crystal; symmetry; method; G_Hill [GPa]; E_Hill [GPa]; elastic stiffness coefficient c11 [GPa]; elastic stiffness coefficient c12 [GPa]; elastic stiffness coefficient c13 [GPa]; elastic stiffness coefficient c33 [GPa]
Ag1 Cu1 In4; I422, #97; PET-OMAD-S (machine-learned potential); 16.68; 46.15; 92.01; 49.97; 53.87; 92.02
Li2 N1 O6 P1; R32, #155; MACE-MPA-0 (machine-learned potential); 11.58; 30.55; 64.73; 26.57; 3.55; 60.46